N₇Nb₄Ta₂V (space group P-6m2), S replacing N (site 4 of 4), 3.57% S; HSE06 hybrid DFT; calculated gap between filled and empty levels: 0.000 eV
Ga6AlN3P4 (space group R3m), neutral N vacancy (site 2 of 3), 56-atom cell; SCAN+rVV10; calculated gap between filled and empty levels: 0.000 eV